Computed values

Task: estimate the r2SCAN meta-GGA result for Y₂Rh₃Ga [R3̄m, No. 166].
Answer: phonon energy below which half of the resistivity at 77 K lies 11 meV

Task: estimate the r2SCAN meta-GGA result for YNiGa [Pnma].
Answer: phonon energy below which half of the resistivity at 77 K lies 11 meV

Q: What does PBEsol with spin–orbit coupling give for CaPtIn₂ [Cmcm, No. 63]?
A: The phonon energy below which half of the resistivity at 77 K lies is 10 meV.

Q: What does PBEsol with spin–orbit coupling give for ZrPtAl [P6̄2c, No. 190]?
A: The phonon energy below which half of the resistivity at 77 K lies is 11 meV.

Q: What does PBEsol with spin–orbit coupling give for PaAs [Fm-3m]?
A: The phonon energy below which half of the resistivity at 77 K lies is 12 meV.

Task: estimate the r2SCAN meta-GGA result for Sc₃MgO [Pm3̄m, No. 221].
Answer: phonon energy below which half of the resistivity at 77 K lies 23 meV

Q: What does r2SCAN meta-GGA give for BaMg₂InGa [I4mm, No. 107]?
A: The phonon energy below which half of the resistivity at 77 K lies is 10 meV.

Task: estimate the r2SCAN meta-GGA result for CaNiIn2 [Cmcm].
Answer: phonon energy below which half of the resistivity at 77 K lies 11 meV

Q: What does r2SCAN meta-GGA give for ScSi₂ [I4₁/amd, No. 141]?
A: The phonon energy below which half of the resistivity at 77 K lies is 23 meV.

Q: What does r2SCAN meta-GGA give for Ni₃In₂Sn [P6/mmm, No. 191]?
A: The phonon energy below which half of the resistivity at 77 K lies is 15 meV.

Task: estimate the r2SCAN meta-GGA result for RhCu₈ [I4/mmm, No. 139].
Answer: phonon energy below which half of the resistivity at 77 K lies 16 meV

Task: estimate the r2SCAN meta-GGA result for CaNi₂Zn₃ [P6/mmm, No. 191].
Answer: phonon energy below which half of the resistivity at 77 K lies 15 meV

Q: What does r2SCAN meta-GGA give for AgAl₂ [P3̄m1, No. 164]?
A: The phonon energy below which half of the resistivity at 77 K lies is 14 meV.

Q: What does r2SCAN meta-GGA give for D023-ZrGa₃?
A: The phonon energy below which half of the resistivity at 77 K lies is 15 meV.

Q: What does r2SCAN meta-GGA give for ordered Zr₃In₀.₂₅Al₀.₇₅ [P4/mmm, No. 123]?
A: The phonon energy below which half of the resistivity at 77 K lies is 16 meV.

Task: estimate the r2SCAN meta-GGA result for Nb₄CuSi [P4/mcc, No. 124].
Answer: phonon energy below which half of the resistivity at 77 K lies 15 meV